Simulation summary

tetragonal TlI (#139), Va_Tl^{0}, under +1% of biaxial strain in the (001) plane, 32-atom cell by DFT (PBE) -> mean outward shift of the defect site's first shell of neighbours 0.072 Å, largest shift of a host atom 0.087 Å